[DD-PBE0 on HSE06 geometries] rutile SnO2 (P42/mnm, no. 136), Al-Ta pair (Al_Sn–Ta_Sn), charge +1, spin 1/2, about Cs symmetry, nucleus: Sn with 6 O at 2.03 to 2.25 Å, 2.25 Å from the atom with the most spin (remark: the isotropic part lacks core polarization): isotropic ¹¹⁹Sn hyperfine coupling a = 81.1 MHz, axial ¹¹⁹Sn hyperfine coupling b (A∥ = a + 2b) = 5.54 MHz
[HSE06] zircon-type HfSiO4, Sn dopant on a Hf site (Sn_Hf), charge +1, spin 1/2, about C1 symmetry, nucleus: Sn with 7 O at 2.04 to 2.22 Å, part of the defect, 2.81 Å from the atom with the most spin (remark: the isotropic part lacks core polarization): isotropic ¹¹⁹Sn hyperfine coupling a = 41.8 MHz, axial ¹¹⁹Sn hyperfine coupling b (A∥ = a + 2b) = 2.83 MHz
[DD-PBE0 on HSE06 geometries] baddeleyite-type HfO2, Sn-O pair (Sn_Hf–O_i), charge +1, spin 1/2, about C1 symmetry, nucleus: Sn with 7 O at 2.03 to 2.40 Å, part of the defect, 2.84 Å from the atom with the most spin (remark: the isotropic part lacks core polarization): isotropic ¹¹⁹Sn hyperfine coupling a = -10.7 MHz, axial ¹¹⁹Sn hyperfine coupling b (A∥ = a + 2b) = -6.15 MHz